{"formula": "alpha-Al2O3", "sg": "R-3c", "case": "C on O's site next to Ga on Al's site, charge -1, spin 1/2, about C1 symmetry, nucleus: O with 3 Al at 1.85 to 1.93 Å and 1 Ga at 1.94 Å, 3.01 Å from the atom with the most spin", "xc": "HSE06 hybrid DFT", "principal component of A(¹⁷O) with the smallest absolute value [MHz]": -6.49, "¹⁷O HFC principal value Aii (second largest in magnitude) [MHz]": -6.57, "largest-magnitude principal value of the ¹⁷O hyperfine tensor [MHz]": -14.3, "core-polarization contribution to the ¹⁷O isotropic hyperfine coupling constant [MHz]": 1.84}
{"formula": "monoclinic HfO₂", "sg": "P2₁/c", "case": "Nᵢ-Ta_Hf, charge -3, spin 1/2, about C1 symmetry, nucleus: O with 1 Ta at 2.00 Å and 2 Hf at 2.03 Å, 2.0 Å from the atom with the most spin", "xc": "HSE06 hybrid DFT", "principal component of A(¹⁷O) with the smallest absolute value [MHz]": 3.16, "¹⁷O HFC principal value Aii (second largest in magnitude) [MHz]": 3.53, "largest-magnitude principal value of the ¹⁷O hyperfine tensor [MHz]": -7.76, "core-polarization contribution to the ¹⁷O isotropic hyperfine coupling constant [MHz]": 1.47}